DFT results

## Mg5Hf7Zr2N14 (C2/m), (10-1) surface
DFT-r2SCAN results
vacuum work function: 2.09 eV

## LiThSb2 (001) (I4/mmm)
r²SCAN+rVV10 results
vacuum work function: 1.87 eV

## IrZnGa (110) (Fdd2)
DFT-r2SCAN results
vacuum work function: 4.83 eV

## Li3Ag2F4 (11-20) (P3m1)
DFT-r2SCAN results
vacuum work function: 4.80 eV

## Ag2ZnIn7 (I4/mmm), (001) surface
DFT-r2SCAN results
vacuum work function: 4.14 eV

## CoAl3 (0001) (P63/mmc), without spin polarization
DFT-r2SCAN results
vacuum work function: 3.65 eV

## Cu6Ge19O32 (001) (P2/m)
DFT-r2SCAN results
vacuum work function: 4.67 eV

## TiV2C3 (001) (Immm)
DFT-r2SCAN results
vacuum work function: 4.05 eV

## ThNi2Si2 (112) (P4/nmm), without spin polarization
DFT-r2SCAN results
vacuum work function: 3.78 eV

## YCuSi2 (170) (Cmcm)
r²SCAN+rVV10 results
vacuum work function: 4.26 eV

## Ta8O (I4/mmm), (001) surface
DFT-r2SCAN results
vacuum work function: 3.41 eV

## Sc2CS (10-14) (R-3m)
DFT-r2SCAN results
vacuum work function: 4.03 eV

## α-ThSi2-type LaSi2 (I41/amd), (105) surface
DFT-r2SCAN results
vacuum work function: 3.60 eV

## Ti6C5 (131) (C2/m)
DFT-r2SCAN results
vacuum work function: 3.95 eV

## CaCu2Ga8 (102) (I4/mmm)
DFT-r2SCAN results
vacuum work function: 4.02 eV

## Cs2CrTe2 (110) (Ibam)
DFT-r2SCAN results
vacuum work function: 1.77 eV

## TiAgIn (210) (F-43m)
DFT-r2SCAN results
vacuum work function: 4.10 eV

## Mn2Co4InSn (11-23) (R-3m)
DFT-r2SCAN results
vacuum work function: 4.24 eV

## SrCu2Ga8 (103) (I4/mmm)
DFT-r2SCAN results
vacuum work function: 3.55 eV

## Pt3B2 (11-23) (R-3c)
DFT-r2SCAN results
vacuum work function: 5.48 eV

## LaRuB4 (041) (Pbam)
DFT-r2SCAN results
vacuum work function: 3.58 eV

## CuRhTe2 (01-11) (P-3m1)
DFT-r2SCAN results
vacuum work function: 4.70 eV

## Co3Ge3Si4 (110) (Im-3m), without spin polarization
DFT-r2SCAN results
vacuum work function: 4.58 eV

## Zr2AlN MAX phase (10-10)
DFT-r2SCAN results
vacuum work function: 3.65 eV